Within r²SCAN, an In atom (bonded to 5 O; 3.88 Å from the defect) at an O vacancy with one H 2.8 Å away (charge -1; as H on metal; the missing O was bonded to 4 In; the metals nearest to the vacant site are In at 1.7 Å, In at 2.0 Å, In at 2.2 Å, In at 2.4 Å and Ga at 3.4 Å) in amorphous In-Ga-Zn oxide (In:Ga:Zn = 3:2:1) (remark: such values missed their lab check, which had only other elements; a learned potential made the glass; it may ionize in a larger cell; metals trap two of the electrons, and in HSE06 such forms are almost never as stable as charge +1) is found to have a C_Q(¹¹⁵In) of 239 MHz and a quadrupole asymmetry parameter η of 0.68.

Within DD-PBE0 on HSE06 geometries, a carbon-on-silicon antisite defect adjacent to gallium substituting for silicon in 4H-SiC (4H polytype, charge 0, spin 1/2, on the hexagonal site of Si and the quasi-cubic site of Si, about Cs symmetry, nucleus: C with 4 Si at 1.89 Å, 6.3 Å from the atom with the most spin, mean of 2 alike) is found to have an isotropic HFCC for ¹³C of 2.93 MHz, a b(¹³C) (where A∥ = a + 2b) of 3.22 MHz and a net unpaired spin inside the atomic Voronoi polyhedron of 0.028 electrons.

C on O's site in wurtzite ZnO (P63mc) (net spin 2 μB at charge 0 and 1 μB at charge -1) was studied in HISS (remark: the carrier changes its orbital on the way; from an extrapolated curve; such barriers missed their lab check, and real ones can be far lower), where its classical hole capture barrier at charge -1 from the configuration coordinate diagram equals 1.26 eV.

the H-elimination step cyclo[CH$_{2}$CH$_{2}$CH$_{2}$CHCH]* → cyclo[CH$_{2}$CH$_{2}$CHCHCH]* + H* on an Pt(111) slab was studied in RPBE//rev-vdW-DF2, where its barrier height from the adsorbed reactant to the transition state equals 0.89 eV and its energy of the activated complex relative to the reactant in the gas phase equals 0.51 eV.

Within r²SCAN, Re at the coincidence interface of Ru(0001) with Ti-terminated TiN(111) (one solute atom per 1.01 nm², matched at 16:13 surface cells, rotated by 13.9°, TiN strained by 0.3% and 0.3%) (remark: not checked against measurements; an idealized interface, with no sites tried inside the TiN) is found to have a lowest segregation energy, referenced to a substitutional site in bulk Ru (negative values favour segregation) of -0.06 eV.

Within RPBE//r2SCAN+rVV10, initially clean monoclinic HfO$_{2}$($\bar{1}$11) with 5.3 HF per nm² adsorbed (1.31 nm² surface cell) (remark: a rebuilt layer, which a real surface needn't reach) is found to have a surface-modification-induced change in vacuum level relative to the electrostatic potential at the slab center of 0.09 eV.

Vanadium (V, which isn't a vacancy) on Y's site in rhombohedral YOF (R-3m) (with the pure elements as reservoirs) was studied in HSE06 (remark: a hybrid suits this metal reservoir poorly; not checked against measurements), where its defect formation energy of the -2 charge state for E$_{F}$ at the valence band edge equals 14.52 eV and its defect formation energy of the -3 charge state for E$_{F}$ at the valence band edge equals 20.94 eV.

Within rev-vdW-DF2, an ordered monolayer of the phosphonic acid C6H2F5O3P (R-PO(OH)2 → RPO3H* + ½ H2, R = pentafluorophenyl) on pristine NiAl(110) (remark: not checked against measurements; a small difference, which magnifies errors) is found to have a ΔE per added molecule (2.89 → 3.46 molecules/nm², ΔE < 0 favorable) of -2.4 eV and a ΔE per added molecule (3.46 → 4.33 molecules/nm², ΔE < 0 favorable) of -2.2 eV.